Calculations on one Ge-for-Si substitution 3.1 Å deep in C54-type TiSi2(111) with Si termination (axes a < b < c) with BEEF-vdW on rescaled rev-vdW-DF2 geometries (remark: the same calculation in rev-vdW-DF2 missed its lab check on pure metals; the clean surface is partly reconstructed) yield a formation energy of substitutional Ge on the Si site (referenced to the elemental solids) of 0.40 eV and an E_seg (vs. equivalent site 4.4 Å deep, negative when this site is preferred) of -0.01 eV. With rev-vdW-DF2, we obtain for Ge in place of one Si atom 2.7 Å below the Si-terminated hexagonal MoSi2(10-11) surface (remark: this method missed its lab check on pure metals) a formation energy of substitutional Ge on the Si site (referenced to the elemental solids) of 0.61 eV and an E_seg (vs. equivalent site 4.5 Å deep, negative when this site is preferred) of -0.03 eV.